When intermetallic AgZn<sub>2</sub>Ga (space group No. 160) is calculated with DFT (r2SCAN), the field gradient Vzz (Ag) is 1.36 ×10²¹ V/m², the field gradient's asymmetry (Ag) is 0.00, the field gradient Vzz (Ga) is -4.66 ×10²¹ V/m², the field gradient's asymmetry (Ga) is 0.00, the quadrupole coupling size (Ga) is 19.3 MHz and the highest NQR line (Ga) is 9.64 MHz.
When chromium niobium oxide (Cr<sub>3</sub>Nb<sub>6</sub>O<sub>11</sub>) (space group No. 164) is calculated with r2SCAN+U, the field gradient Vzz (Nb) is -11.5 ×10²¹ V/m², the field gradient's asymmetry (Nb) is 0.44, the quadrupole coupling size (Nb) is 89.2 MHz and the highest NQR line (Nb) is 14.6 MHz.
We ran DFT (r2SCAN) on Ni<sub>6</sub>GeAs (space group No. 123) and found that its field gradient Vzz (Ge) is -0.03 ×10²¹ V/m², its field gradient Vzz (As) is 0.12 ×10²¹ V/m², its field gradient's asymmetry (As) is 0.00, its quadrupole coupling size (As) is 0.882 MHz and its highest NQR line (As) is 0.441 MHz.
We ran DFT (r2SCAN) on titanium iron antimonide (Ti<sub>4</sub>FeSb<sub>2</sub>) (space group No. 140) and found that its field gradient Vzz (Sb) is 5.16 ×10²¹ V/m², its field gradient's asymmetry (Sb) is 0.26, its quadrupole coupling size (Sb) is 67.7 MHz and its highest NQR line (Sb) is 20.0 MHz.
When SrPt3Ge (space group Cmcm) is calculated with DFT (r2SCAN), the field gradient Vzz (Sr) is 2.36 ×10²¹ V/m², the field gradient's asymmetry (Sr) is 0.01, the quadrupole coupling size (Sr) is 17.4 MHz, the highest NQR line (Sr) is 2.90 MHz, the field gradient Vzz (Ge) is -8.84 ×10²¹ V/m² and the field gradient's asymmetry (Ge) is 0.08.
We ran DFT (r2SCAN) on CuAu3Zn (space group C2/c) and found that its field gradient Vzz (Cu) is -0.89 ×10²¹ V/m², its field gradient's asymmetry (Cu) is 0.16, its quadrupole coupling size (Cu) is 4.76 MHz, its highest NQR line (Cu) is 2.39 MHz, its field gradient Vzz (Zn) is 1.37 ×10²¹ V/m² and its field gradient's asymmetry (Zn) is 0.63.
When MnFr3H5 (space group I4/mcm, No. 140) is calculated with r2SCAN+rVV10, the field gradient Vzz (Mn) is -0.71 ×10²¹ V/m², the field gradient's asymmetry (Mn) is 0.01, the quadrupole coupling size (Mn) is 5.63 MHz and the highest NQR line (Mn) is 1.69 MHz.
When Na<sub>4</sub>Au<sub>2</sub>AsP (space group No. 38) is calculated with DFT (r2SCAN), the field gradient Vzz (As) is -8.62 ×10²¹ V/m², the field gradient's asymmetry (As) is 0.13, the quadrupole coupling size (As) is 64.8 MHz, the highest NQR line (As) is 32.5 MHz, the field gradient Vzz (P) is -3.36 ×10²¹ V/m² and the field gradient's asymmetry (P) is 0.40.
We ran DFT (r2SCAN) on LiTl(NO<sub>3</sub>)<sub>2</sub> (space group No. 15) and found that its field gradient Vzz (N) is -0.61 ×10²¹ V/m², its field gradient's asymmetry (N) is 0.69, its quadrupole coupling size (N) is 0.299 MHz and its highest NQR line (N) is 0.276 MHz.
When intermetallic LaRhPdGa<sub>2</sub> (space group No. 119) is calculated with DFT (r2SCAN), the field gradient Vzz (La) is -9.90 ×10²¹ V/m², the field gradient's asymmetry (La) is 0.00, the quadrupole coupling size (La) is 49.3 MHz, the highest NQR line (La) is 10.6 MHz, the field gradient Vzz (Rh) is -1.83 ×10²¹ V/m² and the field gradient's asymmetry (Rh) is 0.00.
When bismuth zinc vanadium oxide (BiZn<sub>2</sub>VO<sub>6</sub>) (space group No. 2) is calculated with DFT (r2SCAN), the field gradient Vzz (Bi) is -54.4 ×10²¹ V/m², the field gradient's asymmetry (Bi) is 0.72, the quadrupole coupling size (Bi) is 555 MHz, the highest NQR line (Bi) is 88.5 MHz, the field gradient Vzz (V) is -1.15 ×10²¹ V/m² and the field gradient's asymmetry (V) is 0.94.
We ran DFT (r2SCAN) on SrNi<sub>4</sub>SbAs<sub>2</sub> (space group No. 123) and found that its field gradient Vzz (As) is -0.31 ×10²¹ V/m², its field gradient's asymmetry (As) is 0.00, its quadrupole coupling size (As) is 2.30 MHz and its highest NQR line (As) is 1.15 MHz.
We ran DFT (r2SCAN) on lanthanum scandium sulfide (LaSc<sub>2</sub>S<sub>3</sub>) (space group No. 164) and found that its field gradient Vzz (La) is -7.87 ×10²¹ V/m², its field gradient's asymmetry (La) is 0.00, its quadrupole coupling size (La) is 39.2 MHz, its highest NQR line (La) is 8.40 MHz, its field gradient Vzz (Sc) is 0.05 ×10²¹ V/m² and its field gradient's asymmetry (Sc) is 0.00.
We ran r2SCAN+U on ZnNiO(AsO<sub>4</sub>) (space group No. 62) and found that its field gradient Vzz (Zn) is -10.1 ×10²¹ V/m², its field gradient's asymmetry (Zn) is 0.32, its quadrupole coupling size (Zn) is 29.9 MHz, its highest NQR line (Zn) is 8.80 MHz, its field gradient Vzz (Ni) is 2.59 ×10²¹ V/m² and its field gradient's asymmetry (Ni) is 0.54.
When CaAtBr (space group C2/m) is calculated with r2SCAN+rVV10, the field gradient Vzz (Ca) is 0.47 ×10²¹ V/m², the field gradient's asymmetry (Ca) is 0.14, the quadrupole coupling size (Ca) is 0.468 MHz, the highest NQR line (Ca) is 0.100 MHz, the field gradient Vzz (At) is -4.95 ×10²¹ V/m² and the field gradient's asymmetry (At) is 0.88.
We ran DFT (r2SCAN) on intermetallic Ti<sub>4</sub>NbAl<sub>3</sub> (space group No. 123) and found that its field gradient Vzz (Ti) is -2.15 ×10²¹ V/m², its field gradient's asymmetry (Ti) is 0.63, its quadrupole coupling size (Ti) is 12.8 MHz, its highest NQR line (Ti) is 2.63 MHz, its field gradient Vzz (Nb) is 5.64 ×10²¹ V/m² and its field gradient's asymmetry (Nb) is 0.00.